| Compound | Symmetry | System | Theory | Remark | Result |
|---|---|---|---|---|---|
| Cr<sub>3</sub>Si | Pm-3n | under biaxial strain of -3.6% in the (001) plane, other dimensions fixed | LDA | - | average DOS within approximately ±0.2 eV of the Fermi level 0.606 states/eV per atom |
| Pt<sub>3</sub>In | I4/mmm | - | SOGGA | - | average DOS within approximately ±0.2 eV of the Fermi level 0.689 states/eV per atom |
| HfTiAu<sub>2</sub> | P4mm | - | HSE12s | - | average DOS within approximately ±0.2 eV of the Fermi level 0.422 states/eV per atom; avg. Fermi velocity v<sub>F</sub> 5.316 10⁵ m/s |
| Ga<sub>4</sub>BP<sub>4</sub>Sb | R3m | at a pressure of 3 GPa | LAK | - | average DOS within approximately ±0.2 eV of the Fermi level 0.091 states/eV per atom |
| LaRhAs | I4<sub>1</sub>md | under biaxial strain of -0.75% in the (001) plane | r2SCAN | - | average DOS within approximately ±0.2 eV of the Fermi level 0.516 states/eV per atom; strain energy per atom 0.918 meV atom⁻¹; average in-plane stress (tensile positive) -0.863 GPa |
| Ca2FeO3 | Immm | on the lattice of Sr2FeO3 | r²SCAN+SOC | - | average DOS within approximately ±0.2 eV of the Fermi level 0.215 states/eV per atom; largest local spin magnetic moment μ<sub>spin</sub> 3.191 Bohr magnetons; largest magnitude of the atomic orbital moment μ<sub>L</sub> 0.039 Bohr magnetons |
| InGa<sub>4</sub>N<sub>3</sub>As<sub>2</sub> | R3m | - | LDA | - | average DOS within approximately ±0.2 eV of the Fermi level 0.119 states/eV per atom |
| fluorite-type PtSn<sub>2</sub> | - | under biaxial strain of -1.2% in the (110) plane | HSE06 | - | average DOS within approximately ±0.2 eV of the Fermi level 0.270 states/eV per atom; avg. Fermi velocity v<sub>F</sub> 10.38 10⁵ m/s; strain energy per atom 2.720 meV atom⁻¹; average in-plane stress (tensile positive) -1.651 GPa |
| Sc<sub>6</sub>Ga<sub>2</sub>O | Fm-3m | - | SCAN | doubtful: the average over energy may be far from the value at the Fermi level itself, and can even change the other way | average DOS within approximately ±0.2 eV of the Fermi level 1.030 states/eV per atom |
| Ti<sub>3</sub>Nb<sub>3</sub>Ir<sub>2</sub> | R32 | - | PBEsol | doubtful: the average over energy may be far from the value at the Fermi level itself, and can even change the other way | average DOS within approximately ±0.2 eV of the Fermi level 0.733 states/eV per atom |
| Mn<sub>2</sub>AlSi<sub>2</sub> | P-3m1 | - | rMS-RPBEl | not the ground state | average DOS within approximately ±0.2 eV of the Fermi level 0.441 states/eV per atom; spin polarization P close to the Fermi level -50.58 %; largest local spin magnetic moment μ<sub>spin</sub> 2.197 Bohr magnetons |
| CaAuZn<sub>2</sub>Pb | I4mm | - | r²SCAN+SOC | - | average DOS within approximately ±0.2 eV of the Fermi level 0.412 states/eV per atom |
| Cu<sub>3</sub>BiS<sub>4</sub> | I-42m | fixed Cu<sub>3</sub>SbS<sub>4</sub> cell | HISS | - | average DOS within approximately ±0.2 eV of the Fermi level 0.215 states/eV per atom |
| Pb<sub>3</sub>SnO | Pm-3m | - | r2SCAN | - | average DOS within approximately ±0.2 eV of the Fermi level 0.222 states/eV per atom |
| Cu<sub>2</sub>Sn | Fm-3m | - | SCAN | - | average DOS within approximately ±0.2 eV of the Fermi level 0.373 states/eV per atom; avg. Fermi velocity v<sub>F</sub> 11.38 10⁵ m/s |
| VPd2Cu | P4/mmm | - | PBEsol | - | average DOS within approximately ±0.2 eV of the Fermi level 0.880 states/eV per atom; avg. Fermi velocity v<sub>F</sub> 3.396 10⁵ m/s; shear modulus (VRH average) 81.54 GPa; Young's modulus (Voigt–Reuss–Hill average) 215.3 GPa; elastic stiffness constant C<sub>11</sub> 322.7 GPa; elastic stiffness constant C<sub>12</sub> 120.5 GPa |